AlPtCa in Pnma, (100) face, 7.1 Å film / DFT-r2SCAN / density of states within about 0.2 eV of the Fermi level: 0.678 states/eV per atom
ZnCuPt₂ in P4/mmm, substitutional Al on the Zn site, 1 in 8 / DFT-r2SCAN / lattice constant a: 3.963 Å / lattice constant c: 3.513 Å / mean distance from the doped site to its 12 nearest neighbours: 2.691 Å / change in volume per atom: -0.002 %
HgPb₂O₂Cl₂ in C2/m, (110) face, 3.7 Å film / DFT (LDA) / electron affinity: 2.69 eV
SnTe₂ in P3̄m1 / rev-vdW-DF2 / density of states within about 0.4 eV of the Fermi level: 0.603 states/eV per atom
Sn₁₃Fe₂ in P1̄, (100) face, 13.6 Å film / N12 (remark: doubtful: it includes the strain energy of another functional's geometry) / surface energy: 0.38 J/m2
V₃TaTe₈ in P6̄m2, substitutional Se on the Te site (site 4 of 4), 1 in 24 / HSE06+D3(BJ) (remark: doubtful: it includes the strain energy of another functional's geometry) / substitution energy: -0.57 eV
RuCoAl in Cmcm, (001) surface, 6.4 Å film / PET-OMat-S (machine-learned potential) / surface energy: 1.73 J/m2
Mg2Cd2HgSeTe4 in Cm / DFT-HSE06 / elastic Debye temperature: 172.4 K